First-principles data

HSE06 on r²SCAN geometries gives a Zn atom (bonded to 4 O; 3.36 Å from the defect) at an O vacancy (charge 0; the missing O was bonded to 4 Zn; nearest metals Zn at 1.5 Å, Zn at 1.5 Å, Zn at 1.9 Å, Zn at 2.4 Å and Zn at 3.4 Å) in amorphous Ga-Zn-O with Ga:Zn = 1:5 (remark: such values missed their lab check; a learned potential made the glass) a C_Q (e²qQ/h) of ⁶⁷Zn of -16.4 MHz.